DFT results

crystal	case	method	remark	result
H/Si(111) at a coverage of one H on every top-layer Si atom	etch step (*Si)Ge(OH)3 + HF(g) → *SiH + GeF(OH)3(g) (HF breaking the last Ge-Si back bond), 1.15 nm² cell	RPBE//r2SCAN+rVV10	not checked against measurements	ΔE_ads prior to reaction (< 0 when bound) -0.36 eV; net energy change from isolated reactants to isolated products -0.36 eV; energy of the adsorbed products relative to the separated reactants -0.23 eV; E_des of the gaseous product -0.13 eV
bare Ge(100)-p(2×2), buckled-dimer reconstruction	reaction SiMe3(NMe2) → SiMe3* + NMe2* (dissociative adsorption), 1.28 nm² cell	rev-vdW-DF2//r2SCAN+rVV10	not checked against measurements	adsorption energy of the reactant before it reacts (negative values mean binding) -1.17 eV; reaction energy ΔE, separated reactants → product -1.08 eV
(101) face of α-cristobalite (SiO₂) bearing 4.9 single silanols (≡Si–OH) per square nanometre	reaction O-H* + NbCl5 → O-NbCl4* + HCl (first ligand exchange), 1.63 nm² cell	HSE06-D3(BJ)//r2SCAN+rVV10 with a CCSD(T) cluster correction	not checked against measurements	ΔE_ads of the pre-reaction complex (negative when bound) -1.16 eV; net energy change from isolated reactants to isolated products -0.78 eV; ΔE (separated reactants → adsorbed products, before desorption) -1.09 eV; energy of desorption of the volatile reaction product 0.31 eV
Cl/Si(001)-(2×1)	reaction AsH3(g) + Cl* → AsH2* + HCl(g) (exchange with a surface group; the two bonds swap partners) at a surface Ge atom next to Ge, 2.36 nm² cell	ωB97M-V//r2SCAN+rVV10 with a CCSD(T) cluster correction	not checked against measurements	adsorption energy of the reactant before it reacts (negative values mean binding) -0.15 eV; E(separated products) − E(separated reactants) -0.14 eV; reaction energy ΔE, separated reactants → adsorbed products (before desorption) 0.03 eV
hydroxylated bixbyite In₂O₃(111), OH_br density = 3.4 nm⁻² (br = bridging)	reaction O-H* + SiMe3(NMe2) → O-SiMe3* + HNMe2 (first ligand exchange), 1.78 nm² cell	rev-vdW-DF2//r2SCAN+rVV10	not checked against measurements	adsorption energy of the reactant before it reacts (negative values mean binding) -0.89 eV; E(separated products) − E(separated reactants) -0.23 eV; energy of the separated products relative to the separated reactants, at the best site found -0.92 eV; reaction energy ΔE, separated reactants → adsorbed products (before desorption) -0.69 eV; desorption energy of the volatile product 0.47 eV
MgO(100) clean surface	reaction Hf(NMe2)4 → Hf(NMe2)3* + NMe2* (dissociative adsorption), 1.41 nm² cell	r2SCAN+rVV10	not checked against measurements	adsorption energy of the reactant before it reacts (negative values mean binding) -1.88 eV
β-Si₃N₄(0001) slab capped with 6.0 NH₂/nm² and 6.0 NH/nm²	etch step (*N)2HfF2 + H2O(g) → (*N)HfF2(OH) + *NH (H2O breaking the Hf-N back bond; once the site has reacted with 1 HF; Hf in place of the reacting Si atom; the site also has a dative bond to *NH; the site also has a dative bond to *NH2), 1.50 nm² cell	HSE06-D3(BJ)//r2SCAN+rVV10	not checked against measurements	ΔE_ads prior to reaction (< 0 when bound) -0.60 eV; ΔE (separated reactants → product) -0.89 eV
m-ZrO₂(1̄11), clean surface	ligand transfer O* + Hacnac → O-H* + acnac* (acnac = 4-iminopent-2-en-2-olate), which hands acnac to a top Zr atom (originally bonded to 6 O), 1.33 nm² cell	RPBE//r2SCAN+rVV10	not checked against measurements	ΔE_ads before reaction (negative if bound) -0.34 eV; ΔE_rxn (separated reactants → product) -0.03 eV; reaction energy (from the separated reactants to the product, in the surface's lowest form found) -0.40 eV
hydroxylated wurtzite ZnO(0001), with 5.6 bridging OH per nm²	reaction O-ZnEt* + H2O → O-Zn(OH)* + C2H6 (co-reactant's ligand exchange; following O-H* + ZnEt2 → O-ZnEt* + C2H6; the grafted Zn is bonded to one O and one OH of the surface), 1.08 nm² cell	ωB97M-V//r2SCAN+rVV10	not checked against measurements; the polar slab has an unscreened field	adsorption energy of the reactant before it reacts (negative values mean binding) -1.13 eV; E(separated products) − E(separated reactants) -0.95 eV; reaction energy ΔE, separated reactants → adsorbed products (before desorption) -1.32 eV; desorption energy of the volatile product 0.37 eV
Si(001)-(2×1):H with one C atom in the nearest like top-layer position not directly bonded to the reaction site, which is itself not part of the H coverage	reaction SiH2Cl2(g) → SiH2Cl* + Cl* (dissociative adsorption) at the two atoms of one dimer (bare Si and bare Si), 2.36 nm² cell	RPBE//r2SCAN+rVV10	not checked against measurements	adsorption energy of the reactant before it reacts (negative values mean binding) 0.23 eV; reaction energy ΔE, separated reactants → product -1.70 eV
amorphous Al₂O₃ with 7.2 F/nm²	ligand transfer F* + SiCl2(CH3)2 → Cl* + SiFCl(CH3)2, which hands Cl to a top Al atom (originally bonded to 2 O and 2 F), 1.11 nm² cell	RPBE//r2SCAN+rVV10	not checked against measurements; one patch of a glass that a learned potential made; the surface is metastable, as it has a lower form	ΔE_ads before reaction (negative if bound) -0.08 eV; energy of reaction between the separated reactants and the separated products -0.12 eV; reaction energy before product desorption, relative to the separated reactants 0.01 eV; energy to desorb the gaseous product -0.13 eV
hydroxylated bixbyite Y₂O₃(111), OH_br density = 3.1 nm⁻² (br = bridging)	reaction O-H* + HfCl4 → O-HfCl3* + HCl (first ligand exchange), 1.94 nm² cell	HSE06-D3(BJ)//r2SCAN+rVV10	not checked against measurements	adsorption energy of the reactant before it reacts (negative values mean binding) -3.93 eV